hybrid DFT (HSE06) run on TiWSi (Pnma) finished: density of states N(E) averaged over approximately EF ± 0.4 eV = 0.339 states/eV per atom
DFT (PBEsol) run on InGa3AlP5 (Cm), (010) facet, 5.9 Å thick film finished: electron affinity (EA) = 5.00 eV
optB88-vdW run on HfZrTi2N4 (P4/mmm), Ge_Ti, on 1 of 8 sublattice sites (remark: doubtful: it includes the strain energy of another functional's geometry) finished: substitution energy E_sub = 5.10 eV
hybrid DFT (HSE06) run on Mo3VS3Te5 (P1), Bi substituting for Mo (site 1 of 3), 1 in 6 (remark: doubtful: it includes the strain energy of another functional's geometry) finished: substitution energy E_sub = 4.20 eV